Simulation summary

compound	space group	system	method	remark	substitution energy [eV]
tetragonal ordered Hf1.5Ti1.5CN2	P4mm, no. 99	O_N defect (site 3 of 4), 1 in 16	HSE06	doubtful	-1.70
Ta5Nb3C8	P4/mmm	Hf substituting for Ta (site 2 of 2), 1 in 10	HSE06	-	-0.73
hexagonal RbK2Bi	P-6m2, no. 187	Ba_K defect (next to 3 Bi and 6 K), 1 in 12	r2SCAN+D3(BJ)	doubtful	-0.36
tetragonal ordered Cd0.5Zn0.5I2	P-4m2, no. 115	Te_I defect (next to 2 Cd), 1 in 16	rVV10	-	1.85
tetragonal ordered Hg0.5Zn0.5Se0.25Te0.75	P-4m2, no. 115	In_Zn defect, 1 in 8	LDA	doubtful: it includes the strain energy of another functional's geometry	0.75
tetragonal TiTa3Mo4	P4/mmm, no. 123	Zr_Ta defect (site 2 of 3), 1 in 12	r²SCAN	-	0.78
hexagonal YCu3Ga2	P6/mmm, no. 191	Al_Ga defect, 1 in 12	PET-OMAD-S (machine-learned potential)	-	-0.01
trigonal In2GaAl3As6	P3m1, no. 156	Ge_In defect (site 2 of 2), 1 in 8	PET-OMat-S+D3(BJ) (machine-learned potential)	-	0.52
Cr2Rh	Fd-3m	Mn substituting for Cr, 1 in 16	PET-OMat-S (machine-learned potential)	-	-0.08
orthorhombic ordered Sr0.75Ca0.25O	Cmmm, no. 65	S_O defect (next to 2 Ca and 4 Sr), 1 in 16	PBEsol	-	2.43
tetragonal Ag2CuSbS4	I-42m, no. 121	Se_S defect, 1 in 16	HSE06	doubtful: it includes the strain energy of another functional's geometry	0.06
6H-BaFeO3	P63/mmc	Cl substituting for Fe (site 2 of 2), 1 in 6	r²SCAN	doubtful: it includes the strain energy of another functional's geometry	7.75
trigonal In5GaAs4Sb2	P3m1, no. 156	Sn_As defect (site 1 of 4), 1 in 12	BEEF-vdW	doubtful: it includes the strain energy of another functional's geometry	1.13
tetragonal Ba2SrGa	P4/mmm, no. 123	Rb_Ba defect, 1 in 16	SevenNet-0 (machine-learned potential)	-	0.88
orthorhombic Ba2As	Pnma, no. 62	Sn_As defect, 1 in 8	PET-MAD-S 1.6 (machine-learned potential)	-	0.66
trigonal ordered In0.625Ga0.375Te0.5Se0.5	P3m1, no. 156	I_Se defect (site 2 of 4), 1 in 12	rVV10	-	0.28
KLa2TaO6	C2/m	S substituting for O (site 1 of 4), 1 in 24	HSE06	-	3.97
PuPt2	Fd-3m	W substituting for Pu, 1 in 8	LDA	doubtful: it includes the strain energy of another functional's geometry	4.00
monoclinic Ga6As5Sb	Pm, no. 6	Al_Ga defect (site 2 of 6), 1 in 24	vdW-DF2	doubtful: it includes the strain energy of another functional's geometry	-0.70
NiAs-type scandium monotelluride	-	substitutional vanadium on the scandium site, 1 in 24	r²SCAN	-	1.72
trigonal Ti2AgCu3	P3m1, no. 156	Pd_Ag defect, 1 in 9	optPBE-vdW	doubtful: it includes the strain energy of another functional's geometry	-0.82
tetragonal CaZn4Ge3	P4/mmm, no. 123	Ga_Ge defect (5-fold site), 1 in 12	PET-OMAD-S (machine-learned potential)	-	-0.14
tetragonal HfAgGe2	P4/nmm, no. 129	Sn_Ge defect (next to 4 Ge and 4 Hf), 1 in 16	BEEF-vdW	doubtful: it includes the strain energy of another functional's geometry	0.35
tetragonal ordered In0.5Ga0.5Sb	I-42d, no. 122	Zn_In defect, 1 in 8	PBEsol	-	0.31
δ-AuSn	P63/mmc, no. 194	Pt_Au defect, 1 in 16	r²SCAN	-	-0.86
PbO2	Pnma	Sn substituting for Pb, 1 in 8	PET-OMAD-S (machine-learned potential)	-	-2.27
tetragonal ordered Ga0.25Al0.75Sb	I-42m, no. 121	Te_Sb defect, 1 in 20	MS1	doubtful: it includes the strain energy of another functional's geometry	0.39
orthorhombic GaAl2BP4	Amm2, no. 38	Zn_Al defect, 1 in 8	PBEsol	-	1.10
Pb3SSeTe	P3m1	As substituting for Se (site 2 of 2), 1 in 6	PBEsol	doubtful	1.51
orthorhombic SrCaAuSi3	Fmmm, no. 69	As_Si defect (site 1 of 2), 1 in 12	AM05	doubtful: it includes the strain energy of another functional's geometry	-0.01
monoclinic ordered In0.75Ga0.25Sb	C2, no. 5	Sn_Sb defect (site 1 of 2), 1 in 12	r²SCAN	doubtful: the cells may differ in a second way, such as a distortion that only some of them made, so their differences needn't come from the stated change	0.16
cubic Y3Ni6Al2	Im-3m, no. 229	Hf_Y defect, 1 in 12	HSE06	-	0.20